{"compound": "InPbO3", "space_group": "P-31m", "method": "DFT-r2SCAN", "remark": "without LO-TO splitting", "highest phonon wavenumber at q = 0 (without LO–TO splitting) [cm-1]": 630}
{"compound": "ordered Cs1.5Rb0.5LiP", "space_group": "Pm", "system": "[100] axis strained uniaxially by -3%", "method": "DFT-PBEsol", "computed minimum direct band gap [eV]": 1.039}
{"compound": "GaAl2P3", "space_group": "Immm", "method": "DFT-r2SCAN", "lowest zone-centre optic mode frequency (negative when imaginary) [cm-1]": 94.26}
{"compound": "Ni2Cu2InSn", "space_group": "I4mm", "method": "DFT-PBEsol", "remark": "without LO-TO splitting", "highest phonon wavenumber at q = 0 (without LO–TO splitting) [cm-1]": 241}
{"compound": "B7PSb6", "space_group": "I-4m2", "method": "M06-2X", "computed minimum direct band gap [eV]": 2.749}
{"compound": "TiAlC", "space_group": "P4/nmm", "method": "AM05", "remark": "doubtful: it includes the strain energy of another functional's geometry", "formation enthalpy [eV/atom]": -0.49}
{"compound": "KCd2InTeSe3", "space_group": "Cm", "method": "r2SCAN+D3(BJ)-ATM", "formation enthalpy [eV/atom]": -0.79}
{"compound": "Sb5AsP6", "space_group": "P31m", "method": "rVV10", "mean atomic volume [Å^3/atom]": 27.7}
{"compound": "PdPtIn2", "space_group": "Fm-3m", "system": "on the lattice of PdNiIn2", "method": "DFT-r2SCAN", "remark": "without LO-TO splitting", "highest phonon wavenumber at q = 0 (without LO–TO splitting) [cm-1]": 168}
{"compound": "GeSi2", "space_group": "P-3m1", "system": "under 1 GPa", "method": "DFT-r2SCAN", "lattice parameter along the a axis [Å]": 3.882, "c [Å]": 9.498, "volumetric mass density [g cm⁻³]": 3.451, "mean nearest-neighbour (NN) spacing [Å]": 2.361, "shortest center-to-vertex distance in the Ge coordination polyhedron [Å]": 2.382, "longest Ge–X distance (X = first-shell neighbor) [Å]": 2.396}
{"compound": "GaAuO3", "space_group": "Cmmm", "method": "DFT (LDA)", "mean atomic volume [Å^3/atom]": 11.2}
{"compound": "ordered TiS0.5SeTe0.5", "space_group": "P3m1", "method": "DFT (LDA)", "formation enthalpy [eV/atom]": -1.12}